r²SCAN gives Mg₃O₄Zn in No. 47 (uniaxially strained by -2% along [010]) a theoretical minimum vertical band gap of 4.420 eV.
HSE gives MgCdS2 in I-42d a theoretical minimum vertical band gap of 3.248 eV.
B1WC predicts that SrGeP2O8 in C2/m has a theoretical minimum vertical band gap of 6.399 eV.
When unstrained In2Ge2O7 (C2/m) is measured, the band gap is 4.43 eV. r²SCAN0 gives thortveitite-type indium digermanate ((001) in-plane biaxial strain of +1.5%) a theoretical minimum vertical band gap of 4.866 eV.
evGW0@r²SCAN predicts that Al₄C₂SSe in No. 82 has a theoretical minimum vertical band gap of 2.574 eV.
mBEEF gives AgI₄Li₂Na in No. 121 a theoretical minimum vertical band gap of 3.967 eV.
AM05 gives Al₂GaN₄Sc in No. 111 a theoretical minimum vertical band gap of 3.325 eV.
HSE gives I₂KTl in No. 160 (uniaxially strained by +3% along [11-20]) a theoretical minimum vertical band gap of 3.601 eV, a total energy per atom referenced to zero strain of 1.308 meV/atom and a uniaxial stress (+ tensile, − compressive) of 0.304 GPa.